Relaxed structures from a DFT study of P on As's site at the As core of the 90° Shockley partial in GaAs (F-43m)

They can include metastable forms and reference structures, such as a clean host or a free molecule. Learned potentials proposed many of the starting structures, and made any amorphous part.

The defect in the dipole's cell (As287Ga288P, charge -2), relaxed in r2SCAN:
576
Lattice="19.6274 -19.6999 0.0151 21.968 19.6999 -0.0305 0 0 16.0337" pbc="T T T"
As 20.429 -16.835 0.026
Ga 22.717 -16.008 0.019
As 22.617 -13.551 0.011
As 15.673 -13.548 0.023
Ga 17.99 -12.723 0.021
As 10.981 -10.265 0.027
As 17.964 -10.259 0.012
Ga 13.312 -9.424 0.004
Ga 20.282 -9.442 0.006
As 20.317 -6.982 0.003
Ga 29.462 -6.251 -0.002
Ga 8.595 -6.122 0.021
Ga 15.7 -6.143 0.001
As 8.504 -3.664 0.023
As 36.166 -3.737 0.019
Ga 31.771 -3.028 0.045
Ga 3.808 -2.872 0.022
Ga 18.188 -2.87 -0.005
As 18.531 -0.425 -0.006
As 38.155 -0.432 0.006
Ga 1.117 0.406 0.036
As 35.427 2.799 0.018
Ga 37.73 3.685 0.01
Ga 16.642 3.757 -0.007
As 30.604 6.092 0.02
As 16.71 6.192 -0.004
As 23.585 6.156 -0.01
Ga 32.945 6.938 0.013
Ga 19.003 6.999 -0.01
Ga 25.919 6.965 -0.006
As 19.019 9.445 -0.004
As 25.949 9.428 -0.004
Ga 14.421 10.237 0.005
Ga 21.318 10.266 -0.009
Ga 28.276 10.251 0.009
As 14.383 12.675 0.038
As 21.276 12.719 -0.007
As 28.247 12.717 -0.003
Ga 16.658 13.523 0.003
Ga 23.579 13.539 -0.009
As 23.472 15.993 -0.012
Ga 18.804 16.814 -0.009
As 3.459 -0.421 0.087
Ga 35.79 0.317 0.08
Ga 7.914 0.394 0.062
Ga 30.599 3.599 0.059
Ga 13.887 0.621 0.267
As 32.216 -0.707 0.404
Ga 11.645 0.61 1.304
Ga 12.176 -6.055 1.946
As 12.239 -3.572 1.854
As 28.749 -0.487 1.933
Ga 24.328 0.415 1.924
As 10.972 2.932 1.894
Ga 8.704 7.012 1.941
As 16.974 -16.832 2.034
Ga 19.273 -16 2.03
As 19.167 -13.543 2.021
As 26.047 -13.51 1.988
Ga 14.466 -12.759 2.03
Ga 21.47 -12.724 2.014
As 14.465 -10.271 2.016
As 21.434 -10.268 2.008
As 28.306 -10.259 1.979
Ga 30.617 -9.496 1.991
Ga 9.818 -9.398 2.033
Ga 16.797 -9.439 2.018
Ga 23.735 -9.441 2.003
As 30.608 -7.075 1.988
As 16.836 -6.969 2.019
As 23.759 -6.989 1.999
As 9.828 -6.903 2.021
Ga 19.173 -6.156 2.009
Ga 26.064 -6.182 1.989
As 5.025 -3.675 2.034
As 19.302 -3.695 2.012
As 26.16 -3.73 1.982
Ga 21.64 -2.861 1.993
Ga 28.469 -2.94 1.973
Ga 14.682 -2.811 1.977
Ga 35.084 -2.835 2.039
As 21.966 -0.413 1.979
Ga 17.497 0.412 2.023
Ga 39.287 0.408 1.998
As 4.239 2.866 2.008
As 17.716 2.87 1.996
As 24.64 2.864 1.976
Ga 34.178 3.525 2.037
Ga 6.492 3.749 1.964
Ga 20.021 3.7 1.994
Ga 27.021 3.651 1.981
Ga 13.214 3.824 1.964
As 34.105 6.046 2.01
As 27.093 6.126 1.991
As 13.271 6.243 1.992
As 20.127 6.156 1.994
Ga 29.445 6.929 2.031
Ga 15.572 7.001 1.998
Ga 22.438 6.984 1.994
As 15.574 9.437 2.005
As 22.471 9.443 1.997
As 29.464 9.421 2.012
Ga 17.864 10.259 1.998
Ga 24.787 10.267 1.998
As 17.821 12.704 2
As 24.759 12.727 1.999
Ga 20.108 13.532 1.996
Ga 27.078 13.563 2.004
As 19.991 15.978 1.986
Ga 22.273 16.811 1.987
As 21.979 19.268 1.996
Ga 32.883 -6.23 2.08
As 32.849 -3.809 2.108
Ga 7.345 -2.797 2.069
As 15.208 -0.4 2.055
As 34.632 -0.448 2.074
Ga 4.656 0.417 2.075
As 31.728 2.716 2.084
As 7.04 -0.342 2.207
Ga 31.065 0.305 2.255
As 11.755 -0.363 3.632
Ga 11.189 -2.752 3.914
Ga 27.645 0.382 3.897
Ga 35.953 0.375 3.902
Ga 9.859 3.801 3.924
As 9.848 6.233 3.937
As 20.437 -16.831 4.034
Ga 22.727 -16.003 4.03
As 22.619 -13.55 4.018
As 15.689 -13.541 4.028
Ga 18.003 -12.719 4.024
Ga 24.909 -12.726 4.007
As 10.981 -10.272 4.03
As 17.973 -10.259 4.018
As 24.865 -10.279 4.003
Ga 27.16 -9.477 3.988
Ga 13.302 -9.395 4.01
Ga 20.289 -9.442 4.012
As 20.323 -6.985 4.008
As 27.158 -7.046 3.992
As 13.321 -6.904 3.986
Ga 29.467 -6.322 3.987
Ga 22.636 -6.156 4.001
Ga 15.676 -6.112 4.021
Ga 8.672 -6.007 4.031
As 29.47 -3.913 3.967
As 22.756 -3.702 3.995
As 36.232 -3.743 4.01
As 15.774 -3.645 4.028
As 8.698 -3.498 4.036
Ga 3.78 -2.883 4.027
Ga 18.156 -2.85 4.012
Ga 25.074 -2.883 3.984
As 3.455 -0.427 4.029
As 25.339 -0.431 3.969
As 38.278 -0.432 4.04
Ga 1.135 0.412 4.015
Ga 14.053 0.396 4.043
Ga 20.862 0.419 4.012
As 28.156 2.81 4.005
As 35.457 2.825 4.035
As 14.286 2.871 3.951
As 21.154 2.871 3.994
As 7.576 2.995 3.993
Ga 16.58 3.69 3.992
Ga 23.491 3.697 3.983
Ga 37.755 3.698 4.006
As 16.679 6.146 3.999
As 23.597 6.16 3.992
Ga 32.945 6.929 4.009
Ga 12.139 7.023 3.995
Ga 18.979 6.969 3.996
Ga 25.931 6.979 3.991
As 12.131 9.448 3.997
As 19.006 9.421 3.998
As 25.97 9.451 3.997
Ga 14.435 10.224 4.017
Ga 21.306 10.253 4
Ga 28.303 10.293 4.007
As 14.416 12.652 4.04
As 21.267 12.706 4.001
As 28.305 12.779 4.002
Ga 16.685 13.518 4.011
Ga 23.568 13.53 4.001
As 23.452 15.983 3.996
Ga 18.865 16.813 4.007
Ga 31.698 -3.039 4.137
As 18.514 -0.406 4.069
Ga 30.597 3.561 4.082
As 30.605 6.065 4.053
Ga 8.074 0.605 4.294
As 31.228 -0.638 4.622
Ga 10.312 0.599 5.329
As 28.911 -0.611 5.73
Ga 28.447 -3.003 5.949
As 34.888 -0.456 5.929
As 10.944 2.922 5.905
As 16.977 -16.827 6.048
Ga 19.278 -15.999 6.043
As 19.168 -13.541 6.032
As 26.046 -13.507 6.025
Ga 14.509 -12.71 6.027
Ga 21.472 -12.724 6.026
As 21.433 -10.267 6.018
As 28.311 -10.259 5.993
As 14.484 -10.239 6.012
Ga 30.612 -9.473 6.016
Ga 9.818 -9.401 6.032
Ga 16.813 -9.428 6.019
Ga 23.735 -9.442 6.006
As 16.85 -6.967 6.011
As 23.758 -6.992 6.005
As 30.608 -7.046 6.015
As 9.826 -6.907 6.032
Ga 19.182 -6.154 6.011
Ga 26.065 -6.196 5.997
Ga 12.172 -6.056 6.01
As 26.143 -3.751 5.993
As 4.997 -3.705 6.024
As 19.311 -3.699 6.004
As 12.226 -3.568 6.006
Ga 21.648 -2.867 6
Ga 35.1 -2.919 6.008
Ga 7.303 -2.816 6.02
As 21.97 -0.419 6.007
Ga 24.286 0.431 5.982
Ga 39.368 0.425 6.023
As 4.234 2.872 6.024
As 17.693 2.869 6.003
As 24.623 2.877 5.994
Ga 13.233 3.716 5.965
Ga 20.013 3.69 5.995
Ga 26.988 3.688 5.98
Ga 34.262 3.678 6.033
Ga 6.498 3.752 6.023
As 20.121 6.15 6.001
As 34.157 6.146 6.019
As 13.258 6.165 5.982
As 27.081 6.152 6.001
Ga 8.71 7.004 5.958
Ga 15.554 6.97 6.004
Ga 22.435 6.974 5.996
Ga 29.432 6.952 6.028
As 15.571 9.412 6.018
As 22.466 9.433 6.003
As 29.459 9.436 6.016
Ga 17.866 10.235 6.004
Ga 24.783 10.252 6.002
As 17.835 12.678 6.003
As 24.749 12.711 6.003
Ga 20.118 13.525 6.012
Ga 27.064 13.541 6.001
As 20.017 15.975 6.012
Ga 22.298 16.817 6.014
As 22.063 19.281 6.031
Ga 32.905 -6.265 6.061
As 32.877 -3.837 6.107
Ga 14.636 -2.782 6.054
As 6.756 -0.405 6.1
Ga 4.476 0.408 6.069
Ga 17.319 0.422 6.065
As 31.931 2.799 6.108
As 14.927 -0.331 6.194
Ga 32.626 0.41 6.332
As 10.202 -0.39 7.638
Ga 27.881 0.401 7.836
Ga 10.813 -2.778 7.915
As 25.482 -0.423 7.919
Ga 35.939 0.371 7.934
Ga 9.874 3.77 7.925
Ga 22.728 -15.999 8.042
As 15.68 -13.537 8.039
As 22.628 -13.541 8.03
Ga 18 -12.716 8.037
Ga 24.908 -12.68 8.017
As 10.979 -10.258 8.042
As 17.968 -10.254 8.029
As 24.88 -10.237 8.012
Ga 13.312 -9.421 8.019
Ga 20.287 -9.437 8.023
Ga 27.184 -9.435 7.996
As 20.321 -6.978 8.019
As 27.204 -6.99 8.002
As 13.351 -6.946 7.993
Ga 22.639 -6.154 8.01
Ga 29.51 -6.197 8.014
Ga 8.594 -6.12 8.037
Ga 15.698 -6.142 8.017
As 36.226 -3.787 8.007
As 8.502 -3.663 8.04
As 15.826 -3.685 8.01
As 22.763 -3.695 8.006
As 29.567 -3.744 7.996
Ga 3.813 -2.875 8.05
Ga 18.184 -2.868 8.011
Ga 25.087 -2.865 7.99
As 18.526 -0.423 8.011
As 38.249 -0.437 8.01
Ga 20.847 0.422 7.993
As 28.19 2.844 7.959
As 35.452 2.816 8.036
As 7.631 2.875 8.003
As 21.14 2.872 8.004
As 14.361 3.001 8.002
Ga 23.476 3.703 7.997
Ga 37.76 3.7 8.026
Ga 16.641 3.758 8.009
As 30.606 6.089 8.029
As 9.842 6.204 7.957
As 16.708 6.194 8.012
As 23.583 6.159 8.006
Ga 32.942 6.949 8.018
Ga 12.139 6.984 7.983
Ga 19.003 6.998 8.008
Ga 25.917 6.967 8.009
As 12.133 9.413 7.99
As 19.019 9.444 8.014
As 25.947 9.43 8.012
Ga 14.429 10.215 8.024
Ga 21.319 10.262 8.011
Ga 28.274 10.253 8.02
As 21.28 12.714 8.018
As 28.246 12.719 8.012
Ga 16.687 13.476 8.005
Ga 23.584 13.536 8.014
As 23.477 15.989 8.019
Ga 18.851 16.798 8.014
As 20.442 -16.829 8.052
As 3.486 -0.421 8.127
Ga 1.159 0.414 8.092
Ga 7.912 0.394 8.081
Ga 30.606 3.595 8.059
As 14.403 12.649 8.056
Ga 31.884 -3.016 8.176
Ga 13.887 0.619 8.284
As 32.45 -0.628 8.638
Ga 11.645 0.609 9.32
As 34.696 -0.611 9.798
As 12.239 -3.571 9.871
As 28.761 -0.472 9.906
Ga 24.323 0.42 9.936
As 10.972 2.931 9.911
As 19.169 -13.539 10.039
As 26.048 -13.509 10.006
Ga 14.468 -12.755 10.042
Ga 21.474 -12.72 10.031
As 14.463 -10.269 10.031
As 21.438 -10.264 10.024
As 28.305 -10.26 9.997
Ga 30.615 -9.505 10.004
Ga 9.817 -9.394 10.048
Ga 16.796 -9.439 10.034
Ga 23.74 -9.435 10.019
As 30.604 -7.082 10.006
As 16.835 -6.969 10.035
As 23.767 -6.983 10.013
As 9.827 -6.901 10.037
Ga 19.172 -6.155 10.024
Ga 26.074 -6.173 10.003
Ga 12.176 -6.053 9.963
As 19.299 -3.694 10.026
As 26.172 -3.718 9.996
Ga 35.101 -3.028 10.027
Ga 21.637 -2.86 10.005
Ga 28.483 -2.929 10
Ga 14.681 -2.81 9.994
As 21.963 -0.412 9.992
Ga 17.497 0.414 10.042
Ga 39.273 0.419 10.036
As 4.244 2.866 10.031
As 17.716 2.872 10.013
As 24.638 2.867 9.99
Ga 34.153 3.552 10.03
Ga 20.02 3.702 10.012
Ga 27.019 3.653 9.995
Ga 6.495 3.75 9.983
Ga 13.214 3.822 9.98
As 27.091 6.127 10.005
As 34.1 6.062 10.017
As 13.271 6.24 10.009
As 20.126 6.158 10.014
Ga 29.441 6.936 10.038
Ga 8.705 7.01 9.958
Ga 15.573 6.996 10.018
Ga 22.438 6.983 10.013
As 15.576 9.431 10.032
As 22.471 9.441 10.018
As 29.463 9.425 10.023
Ga 17.866 10.252 10.022
Ga 24.788 10.264 10.018
As 17.823 12.697 10.028
As 24.761 12.725 10.021
Ga 20.11 13.526 10.021
Ga 27.08 13.561 10.024
As 19.991 15.976 10.028
Ga 22.275 16.811 10.02
As 21.967 19.269 10.031
As 16.983 -16.825 10.055
Ga 19.285 -15.994 10.053
Ga 32.893 -6.302 10.103
As 5.029 -3.678 10.058
Ga 7.348 -2.798 10.09
As 15.209 -0.4 10.073
Ga 4.67 0.419 10.11
As 31.704 2.75 10.115
As 32.853 -3.881 10.211
As 7.049 -0.343 10.233
Ga 31.032 0.353 10.348
As 11.756 -0.363 11.65
Ga 11.191 -2.752 11.932
Ga 27.662 0.375 11.907
Ga 9.861 3.8 11.942
As 15.671 -13.554 12.044
As 22.617 -13.551 12.036
Ga 17.992 -12.729 12.04
Ga 24.907 -12.727 12.025
As 10.98 -10.269 12.046
As 17.966 -10.267 12.033
As 24.862 -10.281 12.02
Ga 27.158 -9.481 12.006
Ga 13.302 -9.394 12.027
Ga 20.284 -9.447 12.027
As 20.32 -6.989 12.022
As 27.152 -7.049 12.007
As 13.321 -6.903 12.003
Ga 29.461 -6.333 12.009
Ga 22.634 -6.158 12.014
Ga 15.677 -6.112 12.038
Ga 8.674 -6.009 12.05
As 29.469 -3.923 11.992
As 22.751 -3.703 12.004
As 15.774 -3.645 12.045
Ga 3.781 -2.883 12.049
Ga 25.067 -2.88 11.992
Ga 18.157 -2.85 12.028
As 25.347 -0.428 11.973
As 38.068 -0.434 11.975
Ga 1.119 0.41 12.046
Ga 20.866 0.419 12.03
Ga 35.669 0.382 11.994
As 28.151 2.811 12.021
As 35.408 2.839 12.028
As 14.286 2.871 11.969
As 21.155 2.87 12.011
As 7.579 2.994 12.011
Ga 16.581 3.689 12.012
Ga 23.492 3.696 12.002
Ga 37.742 3.682 12.017
As 16.68 6.144 12.02
As 9.848 6.231 11.954
As 23.599 6.158 12.01
Ga 32.941 6.934 12.028
Ga 12.138 7.019 12.011
Ga 18.979 6.97 12.018
Ga 25.933 6.976 12.01
As 12.128 9.443 12.012
As 19.004 9.424 12.024
As 25.972 9.448 12.015
Ga 14.433 10.212 12.046
Ga 21.305 10.252 12.022
Ga 28.304 10.291 12.024
As 21.265 12.706 12.026
As 28.308 12.776 12.02
Ga 16.672 13.504 12.037
Ga 23.567 13.528 12.021
As 23.452 15.982 12.022
Ga 18.819 16.814 12.027
As 20.44 -16.832 12.055
Ga 22.73 -16.003 12.05
As 36.19 -3.75 12.081
As 8.702 -3.501 12.055
As 3.445 -0.427 12.052
As 18.517 -0.406 12.086
Ga 14.054 0.396 12.061
Ga 30.572 3.607 12.109
As 30.594 6.094 12.067
As 14.407 12.638 12.084
Ga 31.7 -3.074 12.238
Ga 8.082 0.606 12.316
As 31.152 -0.661 12.613
Ga 10.317 0.6 13.35
As 28.872 -0.648 13.758
As 10.946 2.924 13.923
As 19.154 -13.551 14.048
As 26.046 -13.508 14.042
Ga 14.502 -12.715 14.049
Ga 21.461 -12.733 14.041
As 21.423 -10.276 14.034
As 28.31 -10.26 14.009
As 14.481 -10.243 14.029
Ga 23.725 -9.452 14.022
Ga 30.614 -9.473 14.031
Ga 16.811 -9.431 14.036
As 16.85 -6.969 14.027
As 23.744 -7.002 14.02
As 30.603 -7.048 14.035
Ga 19.182 -6.156 14.026
Ga 26.049 -6.21 14.013
Ga 12.173 -6.057 14.028
As 26.108 -3.765 14.002
As 5.002 -3.707 14.041
As 19.312 -3.7 14.019
As 12.228 -3.568 14.024
Ga 28.41 -3.046 13.972
Ga 21.649 -2.868 14.015
Ga 7.306 -2.817 14.037
As 34.701 -0.465 14.035
As 21.981 -0.421 14.023
Ga 24.304 0.425 14.001
Ga 39.211 0.404 14.012
As 4.237 2.871 14.041
As 17.695 2.867 14.021
As 24.624 2.873 14.013
Ga 13.235 3.718 13.983
Ga 20.015 3.688 14.013
Ga 26.988 3.681 14.005
Ga 6.5 3.752 14.039
As 20.123 6.148 14.019
As 27.082 6.147 14.021
As 34.15 6.14 14.034
As 13.258 6.167 14
Ga 8.71 7.003 13.974
Ga 15.554 6.97 14.025
Ga 22.437 6.972 14.015
As 15.57 9.411 14.044
As 22.468 9.43 14.021
As 29.458 9.439 14.036
Ga 17.86 10.246 14.028
Ga 24.785 10.25 14.02
As 17.817 12.694 14.04
As 24.751 12.709 14.02
Ga 20.101 13.535 14.027
Ga 27.067 13.539 14.018
As 19.989 15.99 14.029
Ga 22.273 16.823 14.024
As 21.957 19.28 14.014
As 16.95 -16.834 14.058
Ga 19.261 -16.01 14.055
Ga 9.82 -9.404 14.052
As 9.828 -6.91 14.051
Ga 32.885 -6.211 14.082
P 32.833 -3.862 14.132
Ga 34.972 -2.927 14.063
Ga 14.638 -2.782 14.072
As 6.758 -0.406 14.116
Ga 4.478 0.407 14.083
Ga 17.322 0.421 14.083
As 31.886 2.839 14.112
Ga 34.227 3.67 14.067
Ga 29.429 6.958 14.055
As 14.928 -0.331 14.212
Ga 32.386 0.432 14.364
As 10.204 -0.39 15.656
Ga 10.814 -2.778 15.932
As 25.495 -0.431 15.943
Ga 27.901 0.387 15.882
Ga 9.875 3.772 15.942
Ga 24.897 -12.694 16.033
As 24.863 -10.256 16.029
Ga 27.164 -9.462 16.012
As 27.165 -7.028 16.019
As 13.352 -6.948 16.011
Ga 22.635 -6.158 16.029
As 29.494 -3.829 16
As 15.829 -3.686 16.027
As 22.757 -3.698 16.024
Ga 25.08 -2.871 16.012
Ga 20.854 0.418 16.01
As 28.19 2.835 15.982
As 7.633 2.876 16.019
As 21.143 2.868 16.021
As 14.361 3.002 16.02
Ga 23.479 3.699 16.017
As 9.842 6.206 15.974
Ga 12.139 6.988 16.001
As 12.131 9.417 16.008
